Calculated properties

When tetragonal Mn4CoIrSi2 (P-4m2, no. 115) is calculated with DFT (r2SCAN), the saturation magnetization is 0.60 T and the spin polarization at the Fermi level is 39 %.
We ran r2SCAN+rVV10 on orthorhombic Ba3AlAs3 (Pnma, no. 62) and found that its nearest-neighbour bond length d(Al–As) is 2.48 angstrom and its nearest-neighbour bond length d(Ba–As) is 3.19 angstrom.